With DD-PBE0 on HSE06 geometries, we obtain for a barium–tungsten defect pair (Ba_Hf–W_Hf) in monoclinic HfO₂ [P2₁/c] (charge +1, spin 1/2, about C1 symmetry, nucleus: O with 3 Hf at 2.01 to 2.88 Å, 1 O at 2.03 Å and 1 Ba at 2.45 Å, 2.03 Å from the atom with the most spin) (remark: a lower, rearranged state exists) an isotropic part of the ¹⁷O hyperfine tensor of -63.6 MHz, an anisotropic ¹⁷O hyperfine coupling constant b (A∥ = a + 2b) of -70.0 MHz, an oxygen-17 quadrupole coupling constant (QCC) of -5.81 MHz and a N↑ − N↓ in the atom's Voronoi cell of 0.412 electrons.